DFT results

amorphous indium-gallium oxide (1:5 In:Ga), O atom (bonded to 3 Ga; 2.39 Å from the defect) at interstitial H (charge +1; as a hydroxyl; nearest metals Ga at 2.4 Å, Ga at 2.5 Å, Ga at 2.6 Å, Ga at 2.8 Å and Ga at 3.1 Å)
functional: r²SCAN
remark: such values missed their lab check; a learned potential made the glass; includes a lasting rearrangement of the glass
quadrupole coupling C_Q of ¹⁷O: 6.02 MHz
field-gradient asymmetry η: 0.25

amorphous indium-gallium oxide (1:1 In:Ga), O atom (bonded to 2 In and 1 Ga; 3.77 Å from the defect) at interstitial H (charge -1; as H on metal; nearest metals Ga at 1.5 Å, Ga at 1.7 Å, Ga at 2.9 Å, In at 3.0 Å and In at 3.3 Å)
functional: LAK on r²SCAN geometries
remark: such values missed their lab check; a learned potential made the glass; usually not the lowest form at this charge
quadrupole coupling C_Q of ¹⁷O: 6.14 MHz

amorphous gallium-zinc oxide (5:1 Ga:Zn), O atom (bonded to 1 Ga and 2 Zn at 1.83 to 1.94 Å), defect-free, melt-quenched sample 5
functional: HSE06 on r²SCAN geometries
remark: such values missed their lab check; a learned potential made the glass
quadrupole coupling C_Q of ¹⁷O: 4.71 MHz

amorphous InGaZnO4 generated with a cooling rate of 3 K/ps, O atom (bonded to 2 In and 2 Ga; 2.84 Å from the defect) at an O vacancy with one H 2.9 Å away (charge -1; as H on metal; the missing O was bonded to 3 In; the metals nearest to the vacant site are In at 1.9 Å, In at 1.9 Å, In at 2.0 Å, Zn at 2.9 Å and Ga at 3.5 Å)
functional: r²SCAN
remark: such values missed their lab check; a learned potential made the glass; metals trap two of the electrons, and in HSE06 such forms are almost never as stable as charge +1; includes a lasting rearrangement of the glass
quadrupole coupling C_Q of ¹⁷O: -3.80 MHz
field-gradient asymmetry η: 0.32

amorphous In-Ga-Zn oxide (In:Ga:Zn = 1:3:6), O atom (bonded to 2 Ga and 2 Zn; 3.05 Å from the defect) at an O vacancy (charge +2; the missing O was bonded to 1 Ga and 3 Zn; nearest metals Zn at 1.7 Å, Ga at 2.3 Å, Ga at 2.6 Å, Zn at 2.8 Å and Zn at 2.8 Å)
functional: r²SCAN
remark: such values missed their lab check; a learned potential made the glass; includes a lasting rearrangement of the glass; the sign means little, as η is near 1
quadrupole coupling C_Q of ¹⁷O: -1.74 MHz
field-gradient asymmetry η: 0.98

amorphous Ga-Zn oxide (Ga:Zn = 1:5), O atom (bonded to 1 Ga and 3 Zn; 3.49 Å from the defect) at interstitial H (charge -1; as H on metal; nearest metals Zn at 1.7 Å, Zn at 2.0 Å, Zn at 2.4 Å, Zn at 2.5 Å and Zn at 2.9 Å)
functional: LAK on r²SCAN geometries
remark: such values missed their lab check; a learned potential made the glass; usually not the lowest form at this charge
quadrupole coupling C_Q of ¹⁷O: -3.01 MHz

amorphous indium-zinc oxide (2:1 In:Zn), O atom (bonded to 1 In and 3 Zn; to 1 In and 2 Zn without the defect; 3.22 Å from the defect) at interstitial H (charge -1; as H on metal; nearest metals Zn at 1.6 Å, Zn at 1.8 Å, Zn at 2.9 Å, In at 2.9 Å and In at 3.1 Å)
functional: r²SCAN
remark: such values missed their lab check; a learned potential made the glass; usually not the lowest form at this charge
quadrupole coupling C_Q of ¹⁷O: 2.26 MHz
field-gradient asymmetry η: 0.86

amorphous indium-zinc oxide (1:2 In:Zn), O atom (bonded to 4 Zn; 2.92 Å from the defect) at interstitial H (charge -1; as H on metal; nearest metals Zn at 1.6 Å, In at 2.2 Å, Zn at 2.4 Å, In at 3.1 Å and Zn at 3.1 Å)
functional: r²SCAN
remark: such values missed their lab check; a learned potential made the glass; usually not the lowest form at this charge
quadrupole coupling C_Q of ¹⁷O: -1.57 MHz
field-gradient asymmetry η: 0.77

a-In–Ga–Zn–O with cation ratio In:Ga:Zn = 4:1:1, O atom (bonded to 2 In and 1 Ga at 1.84 to 2.17 Å) (the lower in coupling of 2 such), defect-free, melt-quenched sample 6
functional: r²SCAN
remark: such values missed their lab check; a learned potential made the glass
quadrupole coupling C_Q of ¹⁷O: 4.84 MHz
field-gradient asymmetry η: 0.64

a-In–Ga–Zn–O with cation ratio In:Ga:Zn = 10:1:1, O atom (bonded to 3 In; 3.73 Å from the defect) at interstitial H (charge -1; as a hydroxyl; nearest metals In at 2.3 Å, Zn at 2.4 Å, In at 2.5 Å, In at 2.7 Å and In at 2.9 Å)
functional: LAK on r²SCAN geometries
remark: such values missed their lab check; a learned potential made the glass; it may ionize in a larger cell; metals trap two of the electrons, and in HSE06 such forms are almost never as stable as charge +1; includes a lasting rearrangement of the glass
quadrupole coupling C_Q of ¹⁷O: 4.71 MHz

amorphous In-Ga-Zn oxide (In:Ga:Zn = 3:2:1), O atom (bonded to 3 In and 1 Ga; 3.51 Å from the defect) at interstitial H (charge +1; as a hydroxyl; nearest metals Zn at 2.4 Å, Ga at 2.5 Å, Zn at 2.5 Å, In at 2.9 Å and In at 3.1 Å)
functional: r²SCAN
remark: such values missed their lab check; a learned potential made the glass; the sign means little, as η is near 1
quadrupole coupling C_Q of ¹⁷O: 1.53 MHz
field-gradient asymmetry η: 1

a-In–Ga–Zn–O with cation ratio In:Ga:Zn = 2:3:1, O atom (bonded to 1 In, 1 Ga and 1 Zn; 3.28 Å from the defect) at an O vacancy with one H 3.9 Å away (charge -1; as H on metal; the missing O was bonded to 1 In, 2 Ga and 1 Zn; the metals nearest to the vacant site are Zn at 1.5 Å, Ga at 1.8 Å, Ga at 2.1 Å, Zn at 2.6 Å and In at 3.6 Å)
functional: LAK on r²SCAN geometries
remark: such values missed their lab check; a learned potential made the glass; metals trap two of the electrons, and in HSE06 such forms are almost never as stable as charge +1
quadrupole coupling C_Q of ¹⁷O: 5.24 MHz

amorphous indium-gallium oxide (3:1 In:Ga), O atom (bonded to 3 In at 2.07 to 2.14 Å) (the lower in coupling of 2 such), defect-free, melt-quenched sample 5
functional: HSE06 on r²SCAN geometries
remark: such values missed their lab check; a learned potential made the glass
quadrupole coupling C_Q of ¹⁷O: 3.26 MHz

Ga2O3 (amorphous), O atom (bonded to 3 Ga; 2.38 Å from the defect) at an O vacancy holding one H (charge -1; as H on metal; the missing O was bonded to 3 Ga; nearest metals Ga at 1.5 Å, Ga at 1.7 Å, Ga at 2.0 Å, Ga at 3.1 Å and Ga at 3.3 Å)
functional: HSE06 on r²SCAN geometries
remark: such values missed their lab check; a learned potential made the glass; metals trap two of the electrons
quadrupole coupling C_Q of ¹⁷O: 5.65 MHz

amorphous In-Ga-Zn oxide (In:Ga:Zn = 1:3:2), O atom (bonded to 1 In, 1 Ga and 1 Zn; 2.78 Å from the defect) at an O vacancy (charge 0; the missing O was bonded to 2 Ga and 1 Zn; nearest metals Ga at 1.7 Å, Ga at 1.7 Å, Zn at 2.8 Å, Ga at 3.2 Å and Ga at 3.3 Å)
functional: r²SCAN
remark: such values missed their lab check; a learned potential made the glass
quadrupole coupling C_Q of ¹⁷O: 5.25 MHz
field-gradient asymmetry η: 0.45

a-In–Ga–Zn–O with cation ratio In:Ga:Zn = 5:1:3, O atom (bonded to 2 In and 1 Zn at 1.96 to 2.09 Å), defect-free, melt-quenched sample 6
functional: r²SCAN
remark: such values missed their lab check; a learned potential made the glass
quadrupole coupling C_Q of ¹⁷O: 4.17 MHz
field-gradient asymmetry η: 0.23

a-In–Ga–Zn–O with cation ratio In:Ga:Zn = 2:1:3, O atom (of a hydroxyl; neighbours Zn at 2.06 Å (which has 4 O), In at 2.08 Å (5 O), Zn at 2.14 Å (5 O); H at 1.037 Å; 1.04 Å from the defect) at interstitial H (charge +1; as a hydroxyl; nearest metals In at 2.4 Å, Zn at 2.4 Å, Zn at 2.5 Å, Zn at 2.6 Å and Zn at 2.7 Å)
functional: HSE06 on r²SCAN geometries
remark: such values missed their lab check; a learned potential made the glass
quadrupole coupling C_Q of ¹⁷O: 3.73 MHz
field-gradient asymmetry η: 0.39

a-In–Ga–Zn–O with cation ratio In:Ga:Zn = 1:4:1, O atom (bonded to 3 Ga; 3.70 Å from the defect) at interstitial H (charge -1; as a hydroxyl; nearest metals Ga at 2.5 Å, Ga at 2.7 Å, In at 2.7 Å, In at 2.7 Å and Zn at 2.8 Å)
functional: HSE06 on r²SCAN geometries
remark: such values missed their lab check; a learned potential made the glass; metals trap two of the electrons, and in HSE06 such forms are almost never as stable as charge +1; includes a lasting rearrangement of the glass
quadrupole coupling C_Q of ¹⁷O: 5.71 MHz

amorphous gallium-zinc oxide (1:1 Ga:Zn), O atom (bonded to 1 Ga and 3 Zn; 3.01 Å from the defect) at interstitial H (charge -1; as a hydroxyl; nearest metals Zn at 2.2 Å, Ga at 2.5 Å, Zn at 2.5 Å, Zn at 2.7 Å and Ga at 3.0 Å)
functional: HSE06 on r²SCAN geometries
remark: such values missed their lab check; a learned potential made the glass; metals trap two of the electrons
quadrupole coupling C_Q of ¹⁷O: 3.16 MHz

amorphous indium-gallium oxide (1:2 In:Ga), O atom (bonded to 1 In and 2 Ga at 1.89 to 2.06 Å), defect-free, melt-quenched sample 3
functional: HSE06 on r²SCAN geometries
remark: such values missed their lab check; a learned potential made the glass
quadrupole coupling C_Q of ¹⁷O: 4.80 MHz

amorphous gallium-zinc oxide (1:2 Ga:Zn), O atom (bonded to 3 Ga; 3.62 Å from the defect) at an O vacancy (charge +2; the missing O was bonded to 1 Ga and 2 Zn; nearest metals Zn at 2.0 Å, Ga at 2.0 Å, Zn at 2.2 Å, Ga at 3.2 Å and Zn at 3.2 Å)
functional: r²SCAN
remark: such values missed their lab check; a learned potential made the glass; includes a lasting rearrangement of the glass
quadrupole coupling C_Q of ¹⁷O: 5.28 MHz
field-gradient asymmetry η: 0.31

a-In–Ga–Zn–O with cation ratio In:Ga:Zn = 1:2:1, O atom (bonded to 1 In and 2 Ga; 3.37 Å from the defect) at interstitial H (charge -1; as H on metal; nearest metals Zn at 1.6 Å, Ga at 1.8 Å, Ga at 2.6 Å, Ga at 3.2 Å and In at 3.2 Å)
functional: HSE06 on r²SCAN geometries
remark: such values missed their lab check; a learned potential made the glass; usually not the lowest form at this charge; includes a lasting rearrangement of the glass
quadrupole coupling C_Q of ¹⁷O: -4.47 MHz

amorphous In-Zn oxide (In:Zn = 1:1), O atom (bonded to 3 In and 1 Zn; 3.13 Å from the defect) at an O vacancy (charge 0; the missing O was bonded to 3 In and 1 Zn; nearest metals Zn at 1.6 Å, In at 2.0 Å, In at 2.0 Å, In at 2.9 Å and In at 3.1 Å)
functional: HSE06 on r²SCAN geometries
remark: such values missed their lab check; a learned potential made the glass
quadrupole coupling C_Q of ¹⁷O: -0.87 MHz

a-In–Ga–Zn–O with cation ratio In:Ga:Zn = 2:1:2, O atom (bonded to 3 In at 2.07 to 2.09 Å), defect-free, melt-quenched sample 5
functional: r²SCAN
remark: such values missed their lab check; a learned potential made the glass
quadrupole coupling C_Q of ¹⁷O: 3.27 MHz
field-gradient asymmetry η: 0.53

amorphous indium-zinc oxide (1:3 In:Zn), O atom (bonded to 4 Zn; 3.20 Å from the defect) at interstitial H (charge -1; as H on metal; nearest metals Zn at 1.6 Å, Zn at 1.7 Å, Zn at 2.8 Å, Zn at 3.1 Å and Zn at 3.2 Å)
functional: HSE06 on r²SCAN geometries
remark: such values missed their lab check; a learned potential made the glass; usually not the lowest form at this charge; includes a lasting rearrangement of the glass; the sign means little, as η is near 1
quadrupole coupling C_Q of ¹⁷O: -3.11 MHz

In2O3 (amorphous), O atom (bonded to 4 In; 3.59 Å from the defect) at an O vacancy with one H 3.3 Å away (charge -1; as H on metal; the missing O was bonded to 3 In; the metals nearest to the vacant site are In at 1.4 Å, In at 1.9 Å, In at 2.3 Å, In at 3.1 Å and In at 3.8 Å)
functional: LAK on r²SCAN geometries
remark: such values missed their lab check; a learned potential made the glass; metals trap two of the electrons, and in HSE06 such forms are almost never as stable as charge +1
quadrupole coupling C_Q of ¹⁷O: 2.34 MHz

a-In–Ga–Zn–O with cation ratio In:Ga:Zn = 3:1:1, O atom (bonded to 3 In; 3.61 Å from the defect) at an O vacancy holding one H (charge -1; as H on metal; the missing O was bonded to 3 In and 1 Zn; nearest metals In at 2.0 Å, Zn at 2.2 Å, In at 2.3 Å, In at 2.3 Å and Ga at 3.0 Å)
functional: LAK on r²SCAN geometries
remark: such values missed their lab check; a learned potential made the glass; it may ionize in a larger cell; metals trap two of the electrons, and in HSE06 such forms are almost never as stable as charge +1; includes a lasting rearrangement of the glass
quadrupole coupling C_Q of ¹⁷O: 3.07 MHz

amorphous indium-zinc oxide (5:1 In:Zn), O atom (bonded to 3 In and 1 Zn at 2.08 to 2.32 Å), defect-free, melt-quenched sample 7
functional: HSE06 on r²SCAN geometries
remark: such values missed their lab check; a learned potential made the glass
quadrupole coupling C_Q of ¹⁷O: 1.94 MHz

amorphous gallium-zinc oxide (2:1 Ga:Zn), O atom (bonded to 1 Ga and 3 Zn at 1.91 to 2.23 Å), defect-free, melt-quenched sample 3
functional: HSE06 on r²SCAN geometries
remark: such values missed their lab check; a learned potential made the glass
quadrupole coupling C_Q of ¹⁷O: 3.18 MHz

amorphous In-Zn oxide (In:Zn = 1:5), O atom (bonded to 1 In and 3 Zn; 2.90 Å from the defect) at an O vacancy (charge +2; the missing O was bonded to 1 In and 3 Zn; nearest metals Zn at 1.7 Å, Zn at 1.9 Å, Zn at 2.5 Å, In at 2.7 Å and Zn at 3.3 Å)
functional: HSE06 on r²SCAN geometries
remark: such values missed their lab check; a learned potential made the glass; includes a lasting rearrangement of the glass; the sign means little, as η is near 1
quadrupole coupling C_Q of ¹⁷O: 2.03 MHz

a-In–Ga–Zn–O with cation ratio In:Ga:Zn = 3:1:2, O atom (bonded to 3 In and 1 Zn; 3.54 Å from the defect) at an O vacancy with one H 2.0 Å away (charge -1; as H on metal; the missing O was bonded to 3 In; the metals nearest to the vacant site are In at 1.7 Å, In at 1.7 Å, In at 2.2 Å, Ga at 3.6 Å and Ga at 3.6 Å)
functional: HSE06 on r²SCAN geometries
remark: such values missed their lab check; a learned potential made the glass; metals trap two of the electrons, and in HSE06 such forms are almost never as stable as charge +1
quadrupole coupling C_Q of ¹⁷O: -1.70 MHz

a-In–Ga–Zn–O with cation ratio In:Ga:Zn = 5:1:6, O atom (bonded to 2 In and 2 Zn; 3.80 Å from the defect) at interstitial H (charge -1; as a hydroxyl; nearest metals In at 2.6 Å, In at 2.6 Å, In at 2.6 Å, Ga at 2.7 Å and Zn at 2.9 Å)
functional: r²SCAN
remark: such values missed their lab check; a learned potential made the glass; it may ionize in a larger cell; metals trap two of the electrons, and in HSE06 such forms are almost never as stable as charge +1; includes a lasting rearrangement of the glass
quadrupole coupling C_Q of ¹⁷O: 5.62 MHz
field-gradient asymmetry η: 0.23